DFT results

Compound	Symmetry	System	Functional	Remark	Result
gas-phase reaction V(O)Me3 → V(O)Me2 + Me	-	-	PBE0-D3(BJ)	-	BDE_298 230.1 kJ/mol; ΔrS(298 K, 1 bar) 160 J/(mol K)
amorphous Si3N4 with 4.3 NH2 and 4.3 NH per nm²	-	(cyclopentadienyl)tris(dimethylamido)hafnium adsorbed on a full inhibitor layer of acetic acid (bound by AcOH + NH2* → C2H3O2* + NH3; 4.3 per nm²), less one molecule per cell,, 1.16 nm² cell	transition-state theory on r2SCAN+rVV10	not checked against measurements; one patch of a glass that a learned potential made; the slab has a lower form; with estimated vibrations	activation energy of non-dissociative desorption at 250 °C (Arrhenius) 0.82 eV; log10 of the frequency factor for molecular desorption in s⁻¹ at 250 °C 19.1; log10 of the molecular desorption rate constant in s⁻¹ at 150 °C 9.3; log10 of the molecular desorption rate constant in s⁻¹ at 250 °C 11.2; log10 of the molecular desorption rate constant in s⁻¹ at 350 °C 12.4
amorphous SiO2 with 4.1×10¹⁴ OH/cm²	-	reaction O-H* + Ru(PhEt)(Et-chd) → O-Ru(PhEt)(Et-chd·H)* (Ru(PhEt)(Et-chd) = (1-ethyl-1,4-cyclohexadiene)(ethylbenzene)ruthenium) at a full inhibitor layer of trimethoxy(propyl)silane (bound by Si(nPr)(OMe)3 + H* → SiC5H13O2* + CH4O; 2.8 per nm²), less one molecule per cell,, surface cell area 1.45 nm²	r2SCAN+rVV10	not checked against measurements; from a constrained structure, not a true saddle; one patch of a glass that a learned potential made; the slab has a lower form	transition-state level, with the zero of energy at the separated reactants 1.27 eV; E_TS − E_IS, with the adsorbed state as initial state (IS) 2.30 eV; increase in TS energy caused by the inhibitor, relative to the uninhibited surface, each at its best site 2.07 eV
amorphous InGaZnO4	-	O atom (neighbours Ga at 1.81 Å (which has 4 O), Ga at 1.94 Å (5 O), In at 2.07 Å (5 O)), quenched structure 6, no defects	LAK ΔSCF on r2SCAN geometries	not checked against measurements; a learned potential made the glass	O 1s core-level shift (CLS) from the mean O binding energy in the pristine film 0.33 eV
gas-phase reaction Pt(CH3)2(CO)2 → Pt(CH3)(CO)2 + CH3	-	-	a collision-limit estimate on ωB97M(2)//PBE0-D3(BJ) with Lindemann falloff	not checked against measurements	lg(k_upper / s⁻¹) at 300 °C, 100 Pa of N2 -7.6
surface reaction Rh(acac)2(ads) → Rh(CH3C(O)CHC(CH2)O)(acac)(ads) + H(ads) on Rh(211)	-	acac: acetylacetonate	harmonic transition-state theory on rev-vdW-DF2	this method missed its lab check on barriers	lg(k_fwd/s⁻¹) at 200 °C 8.2; lg(k_fwd/s⁻¹) at 300 °C 8.6; lg(k_fwd/s⁻¹) at 400 °C 8.9; log10 of the backward rate constant in site⁻¹ s⁻¹ at 300 °C and unit coverages 4.6
amorphous oxide of Ga and Zn in the atomic ratio 5:1	-	Zn atom (bonded to 5 O; 3.57 Å from the defect) at interstitial H (charge -1; as H on metal; nearest metals Ga at 1.6 Å, Ga at 2.5 Å, Ga at 2.8 Å, Ga at 3.0 Å and Ga at 3.3 Å)	r2SCAN meta-GGA	not checked against measurements; a learned potential made the glass; usually not the lowest form at this charge; without the cell's charged background, about 0.2 eV higher per unit of positive charge; with the core hole its sign may differ	initial-state contribution to the Zn 1s binding energy shift from the average over Zn atoms in the defect-free film -0.69 eV; initial-state Zn 1s core-level shift (CLS) from the same atom's binding energy in the pristine structure -0.64 eV
water attack on the SiN_x model cluster Si(NH2)F2-NH2 in the aqueous phase with rupture of the Si–N bond	-	+3 explicit H2O, pure H2O, associative	PBE0-D3(BJ)/SMD//B3LYP-D4	this method missed its lab check	G_rel of the reactant complex (RC) at 25 °C, with the infinitely separated reactants set to zero 17.8 kJ/mol; relative Gibbs energy of intermediate 1 (adduct, 25 °C, separated reactants = 0) 29.4 kJ/mol; Gibbs energy ΔG of the 2nd intermediate (addition complex) relative to the infinitely separated reactants at 25 °C 34.5 kJ/mol; G_rel of the 3rd intermediate (adduct, T = 25 °C, zero at isolated reactants) -33.5 kJ/mol; Gibbs free energy change at 25 °C on going from the separated reactants to transition state 4 (breaking of the Si-N bond) -10.9 kJ/mol; ΔG(separated reactants → product complex) at 25 °C -72.8 kJ/mol
initially bare bixbyite In2O3(111), after adsorbing 20.3 H per nm²	-	reaction 1/2 H2(g) → H(surface), 1.78 nm² cell	HSE06//r2SCAN+rVV10	not checked against measurements; a rebuilt layer, which a real surface needn't reach; electrons probably enter the slab's conduction band, so it's sensitive to the cell and method	coverage-averaged reaction energy, 0 → this coverage -0.11 eV; mean energy change of the reaction on going from 13.5 nm⁻² to this coverage 0.05 eV
4H-silicon carbide	-	Ti(i) defect, 4H polytype, charge +3, spin 1/2, about Cs symmetry, nucleus: Ti with 6 C at 1.96 to 2.42 Å and 6 Si at 2.23 to 2.54 Å, part of the defect and with the most spin	PBEsol on HSE06 geometries	transition-metal guests' couplings missed their lab check; a mean over unlike nuclei or directions; much of the isotropic part may be the PAW potential's error; the orbital term is left out, and may be large	isotropic part of the ⁴⁷Ti hyperfine tensor 16.9 MHz
clean (111) facet of Cu	-	reaction RuCp2 → C10H9Ru* + H* (by C-H scission; RuCp2 = bis(cyclopentadienyl)ruthenium) at a full inhibitor layer of acetic acid (bound by AcOH → C2H3O2* + ½ H2; 6.7 per nm²), less one molecule per cell,, surface cell area 1.48 nm²	r2SCAN+rVV10	not checked against measurements; an unconfirmed saddle; the inhibitors move aside, over an unknown barrier	transition-state level, with the zero of energy at the separated reactants 1.74 eV; E_TS − E_IS, with the adsorbed state as initial state (IS) 2.38 eV; increase in TS energy caused by the inhibitor, relative to the uninhibited surface, each at its best site 1.52 eV
clean W(110) surface after addition of 1.2 O/nm²	-	recoil ejection of O from the surface, outermost O atom with 3 O-W bonds to the surface, recoil along the outward surface normal, 0.85 nm² cell, 0 K	RPBE on r2SCAN geometries	the same calculation in r2SCAN missed its lab check on differences between elements' cohesive energies	rigid dissociation energy for loss of neutral O (no atoms relaxed) 6.82 eV
bond scission of adsorbed CH2 that gives CH* and H* on iridium (111)	-	-	harmonic transition-state theory on rev-vdW-DF2	this method missed its lab check on barriers; the saddle is mainly another motion than the bond's breaking	lg(k_fwd/s⁻¹) at 200 °C 12.2; lg(k_fwd/s⁻¹) at 300 °C 12.3; lg(k_fwd/s⁻¹) at 400 °C 12.4; log10 of the backward rate constant in site⁻¹ s⁻¹ at 300 °C and unit coverages 5.1
Lu5Au2Te2	Cmce, orthorhombic	r2SCAN-optimized geometry with lattice parameters b < c < a	r2SCAN+SOC + Boltzmann transport with a constant relaxation time	the same calculation in r2SCAN missed its lab check on Hall coefficients for a constant mean free path; without dispersion, so weakly bound layers or chains may lie too far apart; so anisotropic that a polycrystal's value can lie far from the mean	initial slope dρ_H/dB of the ordinary Hall resistivity for B ∥ a at 295 K (negative if electron-like) 2.41 ×10⁻¹⁰ m³/C; weak-field ordinary Hall coefficient at 295 K with the magnetic field along the b axis -35.4 ×10⁻¹⁰ m³/C; ordinary weak-field Hall coefficient at 295 K with the field along the c axis (negative for electron-like carriers) 4.85 ×10⁻¹⁰ m³/C; directional mean of the ordinary Hall coefficient for ω_cτ ≪ 1 at 295 K (R_H < 0 for electrons) -9.40 ×10⁻¹⁰ m³/C
ruthenium metal	P6_3/mmc, hexagonal	(30-34)-oriented surface, miscut from (10-11), no reconstruction, short first interlayer spacing on the terrace, lowest-energy step-edge termination (PBEsol), minimum coordination number 7 at Ru	DFT (PBEsol)	not checked against measurements	surface energy σ 3.48 J/m2
clean RuAl(110) surface	-	C atom (in C6H15O3Si; bonded to 3 H and C; one of 3 alike) of reacted Si(OEt)4 (split into C6H15O3Si (on Al and Ru) and C2H5O (on Al and Ru)), at a coverage of 1.00/nm²	RPBE ΔSCF on r2SCAN+rVV10 geometries	not checked against measurements; other products may be lower	core-level C 1s binding-energy shift (relative to C bonded to 3 H and C in gaseous Si(OEt)4, after adding the adsorbate-free surface's work function) -0.85 eV
scandium trialuminide	Pm-3m, cubic	substrate-free layer, 0.71 nm thick, parallel to the (111) plane, 3 atomic layers thick, top surface covered by an ordered oxygen overlayer at 3.5 atoms nm⁻², T = 300 K, current ∥ [10-1]	PBEsol on rescaled r2SCAN geometries	not checked against measurements	ballistic conductance per unit width at E − E_F = -0.2 eV 3.74 G₀/nm; ballistic conductance per unit width at E − E_F = -0.1 eV 3.92 G₀/nm; ballistic conductance per unit width at E − E_F = +0.1 eV 3.09 G₀/nm; ballistic conductance per unit width at E − E_F = +0.2 eV 3.20 G₀/nm
(2×1)-reconstructed Si(100) surface with each dimer atom capped by a single F	-	etch step (*Si)2(*SiF)SiF + F2(g) → (*Si)(*SiF)SiF2 + *SiF (F2 breaking the Si-Si back bond; doped with As; As in place of a subsurface Si, two bonds from the site), cell area 1.18 nm²	r2SCAN+rVV10	a state is metallic, and so sensitive to the k-mesh; for very heavy doping, and the dopant's effect is uncertain by about 0.1 eV	shift in the out-of-plane dipole per cell relative to the pre-step surface (positive toward vacuum, after reaction and loss of any volatile product) -0.04 e Å
a-Zn2SiO4	-	reaction Si-O + HF → Si-F + H-O of one molecule with one Si-O bond, avg. over 2 typical bond sites	rev-vdW-DF2 on r2SCAN+rVV10 geometries	barely checked against measurements; a learned potential made the glass; probably about 0.2 eV too low, to judge by coupled cluster on molecules; the search is unsure in glasses with a metal; many such bonds gave no path; the molecule may have easier ways to react; at some sites a higher saddle may lie on the way	transition-state energy relative to the gas-phase molecule and pristine glass 1.20 eV
reaction TiBr4(g) + SiCl4(g) + 4 H2(g) → TiSi(s) + 4 HBr(g) + 4 HCl(g)	-	-	ωB97M(2) with measured sublimation enthalpies and rev-vdW-DF2's formation energy of the solid	the same calculation in ωB97M-V missed its lab check	ΔH_rxn(298 K) 5.78 eV
one N atom replacing one O atom in amorphous In-Zn oxide (In:Zn atomic ratio 1:3)	-	at the oxygen position bound to zinc at 1.95, 2.00 and 2.03 Å and to indium at 2.05 Å before defect formation	r2SCAN meta-GGA	a learned potential made the glass; not checked against measurements, and a related check on crystals missed; the RPA puts such levels lower in energy; one site in one model	(-1/+1) level's depth below the conduction band minimum 0.57 eV
(11-20) slab in vacuum with 10 cation layers cleaved from bulk wurtzite GaN (space group P6_3mc)	-	bare slab subjected to a biaxial strain of +2%	r2SCAN+rVV10	not checked against measurements	surface energy σ (mean of both faces, relative to the equally strained crystal) 2.06 J/m2; energy relative to the bulk wurtzite (P63mc) phase without strain 408.2 meV per cation; energy of the equally strained crystal that it was cut from relative to the bulk wurtzite (P63mc) phase without strain 24.5 meV per cation; magnitude of the vacuum-level offset between the two faces 0.00 eV
Ti segregated to the coincidence interface between Ru(0001) and Si-terminated 3C-SiC(111)	-	interfacial solute density of one atom per 0.76 nm², 4:3 surface cells in coincidence at 30°, SiC side strained by 1.4% and 1.4%	r2SCAN meta-GGA	not checked against measurements; an idealized interface, with no sites tried inside the SiC; a lower, rearranged form on a fracture surface isn't counted	surface segregation energy, substitutional solute in bulk Ru to the Ru fracture surface, negative if bound -0.45 eV
a-In–Ga–Zn–O with cation ratio In:Ga:Zn = 2:1:2	-	Zn atom (bonded to 5 O; 3.87 Å from the defect) at interstitial H (charge +1; as a hydroxyl; nearest metals Ga at 2.4 Å, In at 2.4 Å, In at 2.7 Å, Zn at 2.8 Å and Zn at 3.0 Å)	LAK on r2SCAN geometries	such values missed their lab check; a learned potential made the glass	⁶⁷Zn quadrupolar coupling constant C_Q -7.3 MHz